Computed values

| Crystal | Space group | Case | Functional | Remark | Result |
|---|---|---|---|---|---|
| ZrTe5 (zirconium telluride) | - | isolated sheet | r²SCAN | - | work function 4.46 eV |
| Sn2BiTaO6 (tin bismuth tantalum oxide) | #38 | - | WC | doubtful: it includes the strain energy of another functional's geometry | formation energy -1.70 eV per atom |
| HfZr3Se8 (hafnium zirconium selenide) | #166 | - | LDA | - | density of states within about 0.4 eV of the Fermi level 0.460 states/eV per atom |
| Bi3SbPO4Cl | Cm | +2.4% biaxial strain in the (001) plane | GGA-PBE | - | lattice constant a 12.98 Å; lattice constant b 3.947 Å; lattice constant c 7.903 Å; density 7.371 g/cm³; mean distance to the nearest neighbour 2.346 Å; shortest distance from Bi to its first shell of neighbours 2.155 Å |
| Ba2AlNbO6 (barium aluminum niobium oxide) | #225 | - | GGA-PBE | - | theoretical smallest direct gap 3.135 eV |
| Y3AlO6 (yttrium aluminum oxide) | #8 | - | GGA-PBE | - | theoretical band gap 3.89 eV |
| Cd3ZnTe4 (cadmium zinc telluride) | #156 | - | PET-OMAD-S (machine-learned potential) | - | volume 32.7 Å³ per atom |
| TaVWN3 (tantalum vanadium tungsten nitride) | #38 | uniaxial strain ε = -2.4% along [001] | GGA-PBEsol | - | density of states within about 0.2 eV of the Fermi level 0.390 states/eV per atom; energy relative to the unstrained cell 10.71 meV/atom; uniaxial stress, positive in tension -14.80 GPa |